When Mg2InN (R-3m) is calculated with r2SCAN+SOC, the N(E) within ~0.2 eV of EF is 0.199 states/eV per atom and the mean Fermi velocity ⟨vF⟩ is 7.038 10⁵ m/s. When orthorhombic Hf5Pd (Cmmm, No. 65) is calculated with r2SCAN+rVV10, the N(E) within ~0.2 eV of EF is 1.091 states/eV per atom. We ran AM05 on tetragonal ZrNi2In5 (I4/mmm, No. 139) (ε_biax = +1.5% in the (001) plane, all other strains zero) and found that its N(E) within ~0.2 eV of EF is 0.385 states/eV per atom, its E_strain is 6.431 meV/atom and its mean in-plane normal stress in the tension-positive convention is 3.380 GPa. When tetragonal La3LuIn4 (P4/mmm, No. 123) is calculated with WC, the N(E) within ~0.2 eV of EF is 0.613 states/eV per atom. We ran r2SCAN+SOC on orthorhombic Nb5Pb (Cmmm, No. 65) and found that its N(E) within ~0.2 eV of EF is 0.787 states/eV per atom. We ran GGA-PBEsol on K4Au4SnPb (C2) and found that its N(E) within ~0.2 eV of EF is 0.289 states/eV per atom. When BaRhF6 (R-3m) is calculated with vdW-DF, the N(E) within ~0.2 eV of EF is 0.835 states/eV per atom, the degree of spin polarisation around EF is -96.91 % and the max. atomic spin moment ms is 0.635 μB. We ran r²SCAN on orthorhombic NiPtSe2 (Pnnm, No. 58) (using the NiPdSe2 cell parameters) and found that its N(E) within ~0.2 eV of EF is 0.486 states/eV per atom. We ran r2SCAN+D3(BJ) on orthorhombic In2B3N4As (Imm2, No. 44) (ε_biax = +1.5% in the (001) plane) (remark: doubtful: the k-mesh, or the interpolation on it, may be too coarse) and found that its N(E) within ~0.2 eV of EF is 0.217 states/eV per atom. We ran r²SCAN on Zr2TiBi (Cmcm) (-0.75% uniaxial strain along [001]) and found that its N(E) within ~0.2 eV of EF is 0.993 states/eV per atom. We ran TASK on D019 Ti3Sn (ε_biax = -2% in the (0001) plane) (remark: doubtful: the average over energy may be far from the value at the Fermi level itself, and can even change the other way) and found that its N(E) within ~0.2 eV of EF is 0.950 states/eV per atom. When monoclinic Ag3Bi2 (C2/m, No. 12) (using the Ag3In2 cell parameters) is calculated with r²SCAN, the N(E) within ~0.2 eV of EF is 0.375 states/eV per atom.